Zr₄Ir₂In₅ (P2/m); r2SCAN; electrons per atom (filled shells, Zr 4d) 3.0; band centre from the Fermi level (filled shells, Zr 4d) -2.48 eV; electrons per atom (filled shells, Ir 5d) 7.9; band centre from the Fermi level (filled shells, Ir 5d) -3.38 eV; electrons per atom (filled shells, In 5s) 1.1; band centre from the Fermi level (filled shells, In 5s) -5.92 eV
KTlSiS3 (C2/m); r²SCAN+rVV10; distance to the next valence band 0.21 eV
Pr₂O₂S (P-3m1); r2SCAN; mean Bader charge (Pr) 2.12 e; mean Bader charge (O) -1.41 e; mean Bader charge (S) -1.41 e
YMn₂Ga₄ (I4/mmm); r2SCAN; resistivity times mean free path along worst axis 27.9 ×10⁻¹⁶ Ω m²
Sc₄N₂S₃ (C2/m); r2SCAN; gap slope with pressure -33.3 meV/GPa; calculated gap slope with log volume 3.28 eV; calculated least direct gap slope with log volume 3.52 eV; hydrostatic bulk modulus 98.7 GPa
Fe₂VO₄ (C2/m); r²SCAN+U; energy above hull 7 meV/atom; density 5.00 g/cm³
Ag (R-3m); r2SCAN; absorption of a small sphere in water (400 to 700 nm) 56 μm²/μm³; absorption of a small sphere in water (700 to 1350 nm) 0.71 μm²/μm³
C14H8ClCuN5O4 (Cc); r²SCAN+rVV10; electrons per atom (filled shells, N 2p) 3.7; band centre from the valence band top (filled shells, N 2p) -4.16 eV; electrons per atom (filled shells, H 1s) 0.7; band centre from the valence band top (filled shells, H 1s) -5.69 eV; electrons per atom (filled shells, Cl 3p) 1.4; band centre from the valence band top (filled shells, Cl 3p) -7.62 eV